Task: estimate the r²SCAN+rVV10//PBE0-D3(BJ) result for the gas-phase reaction OCHNCO → NCHO + CO (remark: not checked against measurements).
Answer: molar enthalpy of reaction at 298 K 379.9 kJ mol⁻¹